| crystal | space group | theory | remark | result |
|---|---|---|---|---|
| ZnRhO3 | R-3 | DFT-r2SCAN | the magnetic order is undecided | net moment 0.20 μB per atom |
| Li3AgIn4S8 | P-4 | DFT-r2SCAN | - | volume 23.3 Å³ per atom |